First-principles data

1. TaCo₃ (#166), -1.2% biaxial strain in the (0001) plane: PET-OMAD-S (machine-learned potential) strain-induced change in total energy 5.406 meV per atom, average in-plane stress (tensile positive) -6.517 GPa
2. LaYAl₂O₆ (#155), +1.6% biaxial strain in the (0001) plane: MACE-MPA-0 (machine-learned potential) strain-induced change in total energy 7.524 meV per atom, average in-plane stress (tensile positive) 6.826 GPa
3. MoSSe, isolated sheet, +2% biaxial strain in its plane: GFN1-xTB (tight binding) strain-induced change in total energy 7.619 meV per atom, mean normal membrane stress (tension positive) 1.868 N/m
4. Sn₂GeSi (#160), +2.4% biaxial strain in the (0001) plane: DFT-LDA strain-induced change in total energy 12.26 meV per atom, average in-plane stress (tensile positive) 2.925 GPa
5. Al₃In (#221), +1.5% biaxial strain in the (111) plane, other dimensions held: DFT-LDA (remark: doubtful) strain-induced change in total energy 3.686 meV per atom
6. B₄N₃P (#166), +3% shear strain between [1-100] and [11-20]: r²SCAN+D3(BJ) strain-induced change in total energy 5.942 meV per atom, stress in shear 5.741 GPa
7. TiMo (#65), -0.8% uniaxial strain along [010]: EAM (force field) (remark: doubtful: it relaxed to a cell whose proportions differ from the given one's by over 8%) strain-induced change in total energy 0.733 meV per atom, tension-positive uniaxial stress -1.773 GPa
8. NbW₂IrO₈ (#65), +3.38% shear strain between [100] and [010]: PET-OMAD-S (machine-learned potential) strain-induced change in total energy 0.806 meV per atom, stress in shear 0.895 GPa
9. SnSSe (Cm), -2.4% biaxial strain in the (100) plane: PET-OMAD-S+D3(BJ) (machine-learned potential) strain-induced change in total energy 7.209 meV per atom, average in-plane stress (tensile positive) -2.284 GPa
10. Sc3Al2N5 (R-3m), -4.5% biaxial strain in the (0001) plane: DFT (PBEsol) strain-induced change in total energy 77.01 meV per atom, average in-plane stress (tensile positive) -29.32 GPa
11. Co₂NiSi₆ (#139), +1.6% biaxial strain in the (110) plane: GFN1-xTB (tight binding) strain-induced change in total energy 3.092 meV per atom, average in-plane stress (tensile positive) 2.071 GPa
12. 2H-CuScO₂ (#194), -3% biaxial strain in the (0001) plane: rigid-ion Morse (force field) strain-induced change in total energy 20.74 meV per atom, average in-plane stress (tensile positive) -9.208 GPa
13. alpha-LiH₂N, +1.5% shear strain between [001] and [110]: DFT (PBEsol) strain-induced change in total energy 0.076 meV per atom, stress in shear 0.221 GPa
14. alpha-MgSO₄, -1% biaxial strain in the (001) plane: PET-MAD-S 1.6 (machine-learned potential) strain-induced change in total energy 1.383 meV per atom, average in-plane stress (tensile positive) -2.053 GPa
15. 4H-Ge, +0.75% biaxial strain in the (10-10) plane: DFT (PBEsol) strain-induced change in total energy 1.224 meV per atom, average in-plane stress (tensile positive) 1.140 GPa
16. BiSbSe₃, isolated sheet, +2.4% biaxial strain in its plane: DFT (PBE) strain-induced change in total energy 8.430 meV per atom, mean normal membrane stress (tension positive) 1.852 N/m
17. La₂YLuO₆ (#156), -0.5% uniaxial strain along [0001]: MACE-MPA-0 (machine-learned potential) strain-induced change in total energy 0.122 meV per atom, tension-positive uniaxial stress -0.520 GPa
18. FePI (#31), +1% uniaxial strain along [010]: DFT (PBEsol) strain-induced change in total energy 0.449 meV per atom, tension-positive uniaxial stress 0.879 GPa
19. Al₅GaP₆ (#157), +1.6% biaxial strain in the (0001) plane: DFT (PBEsol) strain-induced change in total energy 6.044 meV per atom, average in-plane stress (tensile positive) 2.890 GPa
20. Sr2PbTi3O9 (P4/mmm), +1% biaxial strain in the (001) plane, other dimensions held: PET-MAD-S 1.6 (machine-learned potential) strain-induced change in total energy 3.110 meV per atom, average in-plane stress (tensile positive) 4.050 GPa
21. Ga₃AlN₄ (#26), +3% uniaxial strain along [100]: DFT (PBE) strain-induced change in total energy 8.727 meV per atom, tension-positive uniaxial stress 8.106 GPa
22. 15R-ZnS, -1.2% uniaxial strain along [11-20]: PET-OMat-S (machine-learned potential) strain-induced change in total energy 0.818 meV per atom, tension-positive uniaxial stress -1.109 GPa
23. FeSi-type RuSi (P213), +1.5% biaxial strain in the (001) plane, other dimensions held: DFT (r2SCAN) strain-induced change in total energy 8.519 meV per atom, average in-plane stress (tensile positive) 6.701 GPa
24. Na₂H₂OTe (#6), -3% uniaxial strain along [010]: DFT (PBEsol) strain-induced change in total energy 2.121 meV per atom, tension-positive uniaxial stress -1.237 GPa